Calculated properties

| Formula | Case | Theory | Remark | Energy change from the bare film (per O replaced by 2 F, taking up HF and giving off H2O, negative if favorable) [eV] |
|---|---|---|---|---|
| a free-standing (101) film of 8 cation layers cut from polar orthorhombic (Pca21) ZrO2 | polar axis c, with 2 × (O replaced by 2 F) on each face per 37 Å² cell | r2SCAN on r2SCAN+rVV10 geometries | not checked against measurements; includes the effect of the field from its faces' net charge; the bare film is only metastable; it may have no barrier to the lower form; only metastable | -2.557 |